Calculated properties

hybrid DFT (HSE06) gives cubic Cs₂TlGaF₆ in No. 225 a calculated band gap of 6.16 eV. r2SCAN+rVV10 predicts that tetragonal NeLaOBr in No. 129 has a K_0 of 23 GPa. DFT (r2SCAN) gives orthorhombic SrPa₂O₆ in No. 71 (treated as non-magnetic) a density ρ of 8.78 g/cm3 and an E_coh per atom of 7.34 eV/atom. hybrid DFT (HSE06) gives monoclinic Cu₂Ti₃O₇ in No. 12 a calculated band gap of 2.22 eV.